Simulation summary

When intermetallic NbNiCu in Imm2, orthorhombic is calculated with r²SCAN, the mean Bader charge (Nb) is 0.96 e, the mean Bader charge (Ni) is -0.55 e and the mean Bader charge (Cu) is -0.41 e.
We ran r²SCAN on the actinium palladium tantalum oxide AcPdTaO6 in P-31c, trigonal and found that its mean electron mass is 3.60 m_e.
We ran r²SCAN on intermetallic HfTa3V8 in P3m1, trigonal and found that its shear modulus is 33.6 GPa, its Young's modulus is 95.4 GPa, its Poisson ratio is 0.42, its density is 10.3 g/cm³, its hydrostatic bulk modulus is 194 GPa and its universal anisotropy index is 0.24.
We ran r²SCAN on the scandium nickel bismuth antimonide Sc2Ni2BiSb in Pm, monoclinic and found that its calculated least direct gap with spin-orbit coupling is 0.25 eV.
We ran r²SCAN on SrMgGa in C2/m and found that its plasma frequency is 3.59 eV, its rms Fermi velocity is 4.82 ×10⁵ m/s, its resistivity times mean free path is 20.5 ×10⁻¹⁶ Ω m², its lowest plasma frequency is 2.64 eV, its highest plasma frequency is 4.20 eV and its resistivity times mean free path along best axis is 17.3 ×10⁻¹⁶ Ω m².
We ran HSE on ordered ZrSe1.5S0.5 in Pmn21, orthorhombic and found that its calculated band gap is 1.18 eV.
When YScIrZn in F-43m is calculated with r²SCAN, the electrons per atom (filled shells, Y 4d) is 2.5, the band centre from the Fermi level (filled shells, Y 4d) is -2.47 eV, the electrons per atom (filled shells, Sc 3d) is 1.9, the band centre from the Fermi level (filled shells, Sc 3d) is -2.10 eV, the electrons per atom (filled shells, Ir 5d) is 8.1 and the band centre from the Fermi level (filled shells, Ir 5d) is -2.66 eV.
When Ba8PtAu2 in C2/m is calculated with r²SCAN, the states at Fermi level with spin-orbit coupling is 0.99 per eV per atom.
When CaCo2In5 in Immm is calculated with r²SCAN, the nearest neighbours (Co–In) is 2.51 Å and the nearest neighbours (Ca–In) is 3.51 Å.
When La5Se5S in C2/m, monoclinic is calculated with r2SCAN+rVV10, the electrons per atom (filled shells, La 5d) is 2.0, the electrons per atom (filled shells, La 4f) is 0.2, the band centre from the Fermi level (filled shells, La 4f) is -2.74 eV, the electrons per atom (filled shells, Se 4p) is 4.5, the band centre from the Fermi level (filled shells, Se 4p) is -3.74 eV and the electrons per atom (filled shells, S 3p) is 4.5.
We ran r2SCAN+rVV10 on spinel Yb2MnSe4 and found that its mean Bader charge (Yb) is 1.75 e, its mean Bader charge (Mn) is 1.19 e and its mean Bader charge (Se) is -1.17 e.
We ran r²SCAN on PdPt4B in C2/c and found that its permittivity at 633 nm (ε1) is -12 and its permittivity at 633 nm (ε2) is 18.
When caesium praseodymium sulfate (CsPr(SO4)2) in Pnna, orthorhombic is calculated with r²SCAN, the mean electron mass is 4.60 m_e.
When the cesium gadolinium copper sulfide Cs2Gd4Cu4S9 in C2/m, monoclinic is calculated with r²SCAN, the energy above hull is 6 meV/atom, the cohesive energy is 4.75 eV/atom and the density is 5.45 g/cm³.
When intermetallic HfNi4Al3 in P4/mmm, tetragonal is calculated with r²SCAN, the energy of formation is -0.60 eV/atom.
We ran r²SCAN on intermetallic Sc4RhIn in F-43m, cubic and found that its log moment slope with log volume is 1.01 and its hydrostatic bulk modulus is 80.7 GPa.
When intermetallic TaMnPd14 in P4/mmm, tetragonal is calculated with r²SCAN, the mean Bader basin volume (Ta) is 12.5 Å³, the mean Bader basin volume (Mn) is 10.6 Å³ and the mean Bader basin volume (Pd) is 15.5 Å³.
When BaTiO3 (P4mm) is measured, the refractive index is 2.4 (single crystal, at 633 nm, in the basal plane). When BaTiO3 (phase not stated) is measured, the refractive index is 2.365 (single crystal, at 633 nm, along c, ferroelectric 4mm phase). When rhombohedral barium titanium oxide is calculated with r2SCAN shifted to the HSE06 gap, the refractive index at 589 nm (across c) is 2.31 and the refractive index at 589 nm (along c) is 2.22.
When the sodium europium sulfide NaEuS2 in R-3m, rhombohedral is calculated with r²SCAN, the quadrupole coupling size (S) is 2.27 MHz and the highest NQR line (S) is 1.13 MHz.
When RbInSn2Cl6 in C2/c is calculated with r2SCAN+rVV10, the mean Bader basin volume (Rb) is 28.6 Å³, the mean Bader basin volume (In) is 31.1 Å³, the mean Bader basin volume (Sn) is 27.2 Å³ and the mean Bader basin volume (Cl) is 32.8 Å³.
We ran r²SCAN on Rh2CoSb in I4/mmm and found that its mean interband ε2 from 800 to 2500 nm is 16.
We ran r2SCAN+rVV10 on BeHI in Cmc21, orthorhombic and found that its electron mass (along a) is 0.20 m_e, its electron mass (along c) is 2.4 m_e and its electron mass (along b) is 3.2 m_e.
When the copper gallium germanide Cu5GaGe in Cmcm, orthorhombic is calculated with r²SCAN, the states at the Fermi level is 0.28 per eV per atom.
When Ba3Ni(CN)3 in P63/m, hexagonal is calculated with r²SCAN, the plasma frequency is 1.43 eV, the rms Fermi velocity is 2.89 ×10⁵ m/s, the resistivity times mean free path is 71.4 ×10⁻¹⁶ Ω m², the lowest plasma frequency is 0.86 eV, the highest plasma frequency is 2.17 eV and the resistivity times mean free path along best axis is 32.3 ×10⁻¹⁶ Ω m².
We ran r²SCAN on intermetallic Sc3RuPt2 in P-3m1, trigonal and found that its field gradient Vzz (Ru) is 0.02 ×10²¹ V/m².
When the nickel silver silicide Ni2AgSi4 in R-3m, rhombohedral is calculated with r²SCAN, the elastic constant (C11) is 247 GPa, the elastic constant (C12) is 113 GPa, the elastic constant (C13) is 62.6 GPa, the elastic constant (C33) is 273 GPa, the elastic constant (C44) is 38.3 GPa and the elastic constant (C14) is 0.5 GPa.
When the rubidium magnesium titanium fluoride RbMgTiF6 in Imma, orthorhombic is calculated with r2SCAN+U, the mean electron mass is 10.00 m_e.
When CeYb(PO4)2 in C2, monoclinic is calculated with r2SCAN+U, the electrons per atom (filled shells, Ce 5d) is 1.1, the band centre from the Fermi level (filled shells, Ce 5d) is -5.13 eV, the electrons per atom (filled shells, Ce 4f) is 1.2, the band centre from the Fermi level (filled shells, Ce 4f) is -0.44 eV, the electrons per atom (filled shells, Yb 5d) is 1.0 and the band centre from the Fermi level (filled shells, Yb 5d) is -5.11 eV.
When Ca4CdSe5 in R-3m is calculated with r2SCAN+rVV10 shifted to the HSE06 gap, the refractive index at 589 nm (across c) is 2.52 and the refractive index at 589 nm (along c) is 2.51.
When intermetallic Sr2PdAu7 in P-4m2, tetragonal is calculated with r²SCAN, the mean Bader basin volume (Sr) is 18.3 Å³, the mean Bader basin volume (Pd) is 19.4 Å³ and the mean Bader basin volume (Au) is 23.5 Å³.
When intermetallic Ba2PtAu2 in C2/m, monoclinic is calculated with r²SCAN, the shear modulus is 16.4 GPa, the Young's modulus is 43.9 GPa, the Poisson ratio is 0.34, the density is 9.59 g/cm³, the hydrostatic bulk modulus is 43.5 GPa and the universal anisotropy index is 0.21.
When intermetallic TaVPt2 in P4/mmm, tetragonal is calculated with r²SCAN, the states at the Fermi level is 0.68 per eV per atom.